Calculated properties

RPBE on r²SCAN geometries run on bare monoclinic HfO2(-111), one impact of a neutral 35 eV Ar atom, incident along the normal, aimed at a point 0.1 Å from the middle of the widest gap between the top atoms, on a line that passes 0.30 Å from O 2.0 Å below the top and 1.78 Å from Hf 1.5 Å below the top, slab at 0 K (remark: not checked against measurements; one trajectory, not a mean) finished: E_final − E_initial (relaxed slab + outgoing species at rest vs. untouched slab + free projectile) = 2.85 eV
PBEsol on r²SCAN geometries run on Si(100)-2×1 fully covered by Br-Si-Si-Br dimers, one impact of a neutral 50 eV Ar atom, incident along the normal, aimed at a point 0.1 Å from the highest atom, which is Br, on a line that passes 0.10 Å from Br 2.1 Å above the top and 0.70 Å from Si at the top, slab at 0 K (remark: not checked against measurements; one trajectory, not a mean) finished: E_final − E_initial (relaxed slab + outgoing species at rest vs. untouched slab + free projectile) = 5.49 eV